Simulation summary

crystal; symmetry; system; method; net spin moment of the cell [μB]
triclinic S4O15I2; No. 1; substitutional selenium on the iodine site (site 1 of 2), 25% Se; rVV10; 1